DFT results

At the MACE-MPA-0 (machine-learned potential) level, Ti2CoIr3 (Pmn2_1) shows an incompressibility of 245 GPa. At the PBEsol level, a (100) slab of CaZn2AlSi (approximately 12 Å in thickness, {100}-oriented in the parent tetragonal frame, lithium in place of the outermost calcium) shows a density of states within about 0.2 eV of the Fermi energy of 0.258 states/eV per atom. According to PBEsol, Sr2SO5 (C2) has a static dielectric constant κ of 10.5. According to DD-r2SCANH+SOC, a neutral missing Te atom (site 2 of 2) in ordered CdSe0.5Te0.5 (Cm) (calculated in a cell of 32 atoms) has a calculated largest eigenvalue gap in the neighborhood of the Fermi level of 1.709 eV and a calculated electronic gap between occupied and empty levels of 1.709 eV.